compound  space group  theory  largest spin moment within a sphere [μB]  best other order less best altermagnet [meV per magnetic atom]
HfTaMn2Ir2Al2  P-4m2  r2SCAN  3.46  -4.1